compound & system & functional & remark & ΔEB(C 1s) versus C bonded to 3 H and C in Si(OEt)4 vapour [eV] & initial-state part of the C 1s shift (relative to C bonded to 3 H and C in gaseous Si(OEt)4) [eV] & final-state (screening) part of the C 1s shift (relative to C bonded to 3 H and C in gaseous Si(OEt)4) [eV] \\
\hline
surface-hydroxylated m-ZrO2(-111) (4.5 OH_br/nm²) & C atom (bonded to 3 H and C; one of 4 alike) of intact adsorbed Si(OEt)4, at a coverage of 0.75/nm² & r2SCAN ΔSCF on r2SCAN+rVV10 geometries & not checked against measurements; a bond of the surface opens & -0.46 & 0.54 & -1.00 \\